Simulation summary

We ran AMSET without the carriers' screening of phonons (r²SCAN's bands fitted to HSE06's, with spin-orbit coupling) on CdAg2GeS4 in Pna21 and found that its electron mobility at 600 K (AMSET) is 81 cm²/Vs, its AMSET-calculated power factor (PF) at 600 K, maximised over electron concentration is 3.9 μW/(cm K²), its AMSET-predicted Seebeck coefficient α at 600 K for 10¹⁹ cm⁻³ electron doping is -191 μV/K, its zT_max (n-type, 600 K, assumed κ_lat) is 0.20, its second-best-axis μn at 600 K computed with AMSET is 80 cm²/Vs and its polar optical phonon scattering rate of electrons in the pure crystal at 600 K is 94.5 per ps.

When a half-Heusler SnPtZr(100) slab is calculated with r2SCAN, the surface energy γ is 1.94 J/m^2.

When Ba3NbO6 in P1 is calculated with r²SCAN+rVV10, the E_f is -2.93 eV atom⁻¹.

When Ca2Ga4Si5O18 in Cccm (temperature: 300) is calculated with PBEsol, the τ_4ph⁻¹/τ_tot⁻¹ of heat-carrying modes (300 K, BTE, PBEsol) is 26.3 % and the PBEsol BTE phonon MFP at 50% thermal conductivity accumulation at room temperature is 42.4 nm.